First-principles data

Nb4InC2Se in P-6m2, (11-20) surface, 8.1 Å film by r²SCAN -> avg. NN distance rNN 2.310 Å, film thickness measured between the outermost atomic centers 7.617 Å, shortest nearest-neighbor distance 2.059 Å
Mn9SiGe2 in P-3m1 by vdW-DF-C09 -> magnetic moment 1.68 μB per atom
PdFe4Ni2 in P-1 by r²SCAN -> magnetic moment 1.92 μB per atom
gamma-InSe in R3m, sheet, 1 layer by PBEsol+D3 -> enthalpy of formation -0.44 eV per atom